DFT-r2SCAN gives orthorhombic perovskite GdRhO3 a mean spins with what they induce (Gd) of 7 μB.

DFT-HSE06 predicts that rhombohedral Na3CoIn3O8 (#166) has a calculated band gap of 2.7 eV.

r2SCAN+rVV10 predicts that Rb4Y3ScTe8 (R-3m) has a nearest neighbours (Sc–Te) of 3.00 Å, a nearest neighbours (Y–Te) of 3.09 Å and a nearest neighbours (Rb–Te) of 3.58 Å.

r2SCAN+U+rVV10 gives monoclinic SnVF2 (#12) a field gradient Vzz (Sn) of 6.67 ×10²¹ V/m², a field gradient's asymmetry (Sn) of 0.25, a field gradient Vzz (V) of 1.32 ×10²¹ V/m², a field gradient's asymmetry (V) of 0.19, a quadrupole coupling size (V) of 1.66 MHz and a highest NQR line (V) of 0.355 MHz.

r2SCAN + SOC predicts that monoclinic C6H16Cl4N2Pb (#14) has a r2SCAN gap with the coupling of 2.63 eV.

r2SCAN + SOC gives monoclinic K3TlY2O6 (#12) a valence spin splitting of 0.00 meV, a valence spin splitting coefficient α of 0.00 eV Å, a conduction spin splitting of 0.00 meV and a conduction spin splitting coefficient α of 0.00 eV Å.

DFT-r2SCAN gives tetragonal Cu5InSi (#123) a states at the Fermi level per eV per atom of its element (Cu 3d) of 0.11, a states at the Fermi level per eV per atom of its element (In 5s) of 0.087, a states at the Fermi level per eV per atom of its element (In 5p) of 0.54 and a states at the Fermi level per eV per atom of its element (Si 3p) of 0.48.

r2SCAN+U+rVV10 predicts that CsRb2MoCl6 (Pmmn) has a nearest neighbours (Mo–Cl) of 2.46 Å, a nearest neighbours (Rb–Cl) of 3.21 Å and a nearest neighbours (Cs–Cl) of 3.32 Å.

DFT-r2SCAN gives Ca2Rh4ZnGe3 (P-4m2) a states at the Fermi level per eV per atom of its element (Ca 3d) of 0.27, a states at the Fermi level per eV per atom of its element (Rh 4d) of 0.38, a states at the Fermi level per eV per atom of its element (Zn 3d) of 0.013, a states at the Fermi level per eV per atom of its element (Ge 4s) of 0.048 and a states at the Fermi level per eV per atom of its element (Ge 4p) of 0.36.

DFT-r2SCAN gives tetragonal La2ScIr4Ge3 (#115) an energy of formation of -0.9 eV per atom.

DFT-r2SCAN gives orthorhombic Ti6ZnAl5 (#65) a shear modulus of 72.7 GPa, a Young's modulus of 180 GPa, a Poisson ratio of 0.24, a density of 4.21 g/cm³, a hydrostatic bulk modulus of 114 GPa and a universal anisotropy index of 1.3.

r2SCAN+rVV10 gives monoclinic Rb2Li2P2Se6 (#12) an electrons per atom (filled shells, Rb 4p) of 6.0, a band centre from the valence band top (filled shells, Rb 4p) of -10.77 eV, an electrons per atom (filled shells, P 3p) of 3.0, an electrons per atom (filled shells, Se 4p) of 4.7 and a band centre from the valence band top (filled shells, Se 4p) of -2.11 eV.

DFT-r2SCAN predicts that monoclinic Zr2PtAu (#11) has a width of hyperbolic range of 0.00 eV and a mean interband ε2 from 800 to 2500 nm of 33.

DFT-r2SCAN predicts that cubic RbGe (#218) has an electrons per atom (filled shells, Rb 4p) of 6.0, a band centre from the valence band top (filled shells, Rb 4p) of -12.27 eV, an electrons per atom (filled shells, Ge 4s) of 1.6, a band centre from the valence band top (filled shells, Ge 4s) of -7.01 eV, an electrons per atom (filled shells, Ge 4p) of 3.0 and a band centre from the valence band top (filled shells, Ge 4p) of -1.51 eV.

r2SCAN+rVV10 gives orthorhombic SrInBi4 (#63) a mean Bader basin volume (Sr) of 21.5 Å³, a mean Bader basin volume (In) of 29.8 Å³ and a mean Bader basin volume (Bi) of 36.6 Å³.

DFT-r2SCAN gives tetragonal MnPd9Sn2 (#123) a states at Fermi level with spin-orbit coupling of 0.57 per eV per atom.

DFT-r2SCAN gives trigonal Ba2NF (#164) an electron density of states mass of 1.5 m_e, an effective density of conduction states at 300 K of 4.5e+19 per cm³, a distance to the next conduction band of 1.90 eV, a hole mass of 3.4 m_e, a hole density of states mass of 6.1 m_e and an effective density of valence states at 300 K of 3.8e+20 per cm³.

r2SCAN+rVV10 gives triclinic C10H12ClNO3S (#2) an energy above hull of 245 meV/atom, a cohesive energy of 4.66 eV/atom and a density of 1.55 g/cm³.

r2SCAN+rVV10 gives orthorhombic Na2Ga2GeSe6 (#43) an electron mass (along c) of 0.32 m_e, an electron mass (along a) of 0.37 m_e and an electron mass (along b) of 0.40 m_e.

r2SCAN+rVV10 shifted to the HSE06 gap gives tetragonal Fr2TaAt6 (#139) a refractive index at long wavelengths of 2.33, an electronic permittivity of 5.42, a refractive index at 589 nm of 2.77, a birefringence at long wavelengths of 0.134, a birefringence at 589 nm of 0.414 and an onset of direct absorption at 1 per μm of 2.17 eV.

DFT-r2SCAN gives hexagonal CaMn6P4 (#187) a mean Bader charge (Ca) of 1.35 e, a mean Bader charge (Mn) of 0.70 e and a mean Bader charge (P) of -1.38 e.

r2SCAN+U predicts that orthorhombic CrAsO4 (#65) has a gap slope with pressure of 18.1 meV/GPa, a calculated gap slope with log volume of -4.29 eV, a calculated least direct gap slope with log volume of -4.41 eV, a log moment slope with log volume of 0.17 and a hydrostatic bulk modulus of 236 GPa.

DFT-r2SCAN predicts that tetragonal CaMnGa3 (#119) has a calculated band gap of 0.0 eV.

r2SCAN+rVV10 predicts that monoclinic C16H21NO2 (#4) has a mean Bader basin volume (C) of 9.0 Å³, a mean Bader basin volume (H) of 6.8 Å³, a mean Bader basin volume (O) of 15.9 Å³ and a mean Bader basin volume (N) of 10.4 Å³.